DFT results

Compound	Space group	Case	Theory	Remark	Result	measured
rhombohedral LiCu	#166	-	PBE	-	electronic DOS in a window of about ±0.2 eV centered on the Fermi energy 0.338 states/eV per atom; average electron speed at the Fermi level 9.003 10⁵ m/s	-
tetragonal La2NiLiSb4	#115	-2% biaxial strain in the (100) plane	PBE	-	electronic DOS in a window of about ±0.2 eV centered on the Fermi energy 0.405 states/eV per atom; E_strain 7.374 meV per atom; average in-plane stress (σ_xx + σ_yy)/2 (tensile > 0) -2.402 GPa	-
cubic HfNi5	#216	-	LAK	-	electronic DOS in a window of about ±0.2 eV centered on the Fermi energy 0.559 states/eV per atom	-
tetragonal ZrSnSe4	#115	at 1 GPa	LDA	-	electronic DOS in a window of about ±0.2 eV centered on the Fermi energy 0.196 states/eV per atom	-
rhombohedral SbBN2	#160	on the lattice of AlBN2	PBE	-	electronic DOS in a window of about ±0.2 eV centered on the Fermi energy 0.139 states/eV per atom	-
tetragonal LuIn2Si	#123	-	LDA (VWN)	doubtful	electronic DOS in a window of about ±0.2 eV centered on the Fermi energy 0.376 states/eV per atom	-
tetragonal Mg2HgZnSe4	#99	-	vdW-DF-cx	doubtful: it relaxed to a cell whose proportions differ from the given one's by over 8%	electronic DOS in a window of about ±0.2 eV centered on the Fermi energy 0.090 states/eV per atom	-
HfNbC2	R-3m	-	rev-vdW-DF2	-	electronic DOS in a window of about ±0.2 eV centered on the Fermi energy 0.322 states/eV per atom; average electron speed at the Fermi level 6.297 10⁵ m/s	-
hexagonal SiGe	#194	-	GFN1-xTB (tight binding)	-	electronic DOS in a window of about ±0.2 eV centered on the Fermi energy 0.463 states/eV per atom; average electron speed at the Fermi level 6.431 10⁵ m/s; Hill shear modulus 33.80 GPa; Young's modulus (Voigt–Reuss–Hill average) 91.53 GPa; relative energy vs. the Pmna polymorph 386.2 meV per atom	-
MnCoNi2B2	Fmm2	-	LDA	-	electronic DOS in a window of about ±0.2 eV centered on the Fermi energy 0.892 states/eV per atom; spin polarisation near the Fermi level -10.72 %; largest single-site spin moment (m_max) 1.824 μB	-
orthorhombic CdGa2Sb2	#65	on the lattice of CdGa2Bi2	PBE	-	electronic DOS in a window of about ±0.2 eV centered on the Fermi energy 0.483 states/eV per atom	-
cubic PtHg4	#229	-	PBEsol	-	electronic DOS in a window of about ±0.2 eV centered on the Fermi energy 0.201 states/eV per atom; directionally averaged bare plasma frequency 3.249 eV; (ρλ)_avg over directions 31.54 10⁻¹⁶ Ω m²	-
TiTaCV	R3m	-	SCAN	-	electronic DOS in a window of about ±0.2 eV centered on the Fermi energy 0.926 states/eV per atom; average electron speed at the Fermi level 2.873 10⁵ m/s	-
Hf2Nb	P-3m1	at 4 GPa	PBEsol	-	electronic DOS in a window of about ±0.2 eV centered on the Fermi energy 0.968 states/eV per atom	-
NiAs-type manganese monoantimonide	-	on the lattice of MnBi	PBEsol	-	electronic DOS in a window of about ±0.2 eV centered on the Fermi energy 0.546 states/eV per atom; spin polarisation near the Fermi level 3.89 %; largest single-site spin moment (m_max) 3.406 μB	unstrained MnSb (P63/mmc): ordered moment 3.3 μB (powder, for Mn, 293 K, form factor extrapolated to H = 0, neutron diffraction)
tetragonal MgCuPBr	#123	-	PBEsol+D3(BJ)	-	electronic DOS in a window of about ±0.2 eV centered on the Fermi energy 0.615 states/eV per atom; average electron speed at the Fermi level 4.182 10⁵ m/s	-